Compound & Space group & Case & Theory & Volume [Å³ per atom] \\
\hline
Hf3ZrO8 & Cmmm & at 10 GPa & r²SCAN & 10.4 \\